Calculated properties

According to PBEsol+SOC, NiRhSi2 [P4mm, No. 99] has an electronic density of states near the Fermi level (within about 0.2 eV) of 0.344 states/eV per atom. According to BLYP, CoLaMnP2 [I-4m2, No. 119] has an electronic density of states near the Fermi level (within about 0.2 eV) of 0.711 states/eV per atom. According to DFT (LDA), Sn5Ge4Si [Imm2] (+0.75% shear strain between [001] and [100]) has an electronic density of states near the Fermi level (within about 0.2 eV) of 0.073 states/eV per atom, a strain energy of 0.183 meV atom⁻¹ and a shear stress σs of 0.281 GPa. According to DFT-r2SCAN, Ti2W5 [R-3m, No. 166] has an electronic density of states near the Fermi level (within about 0.2 eV) of 0.795 states/eV per atom. According to MS0, Ge2Ru2ScSr [P4mm, No. 99] has an electronic density of states near the Fermi level (within about 0.2 eV) of 0.512 states/eV per atom. At the DFT-HSE06 level, OTi3 [Cmmm, No. 65] shows an electronic density of states near the Fermi level (within about 0.2 eV) of 0.401 states/eV per atom and an average Fermi velocity of 4.045 10⁵ m/s. At the DFT-PBEsol level, NiSn2 [Fm-3m, No. 225] shows an electronic density of states near the Fermi level (within about 0.2 eV) of 0.401 states/eV per atom, an average Fermi velocity of 8.402 10⁵ m/s, a Voigt–Reuss–Hill shear modulus of 35.12 GPa, a Young's modulus (Voigt–Reuss–Hill average) of 93.87 GPa, a single-crystal elastic constant C11 of 160.0 GPa and a single-crystal elastic constant C12 of 63.43 GPa. At the DFT-HSE06 level, Ni4PtAl5 [P4/mmm] shows an electronic density of states near the Fermi level (within about 0.2 eV) of 0.299 states/eV per atom.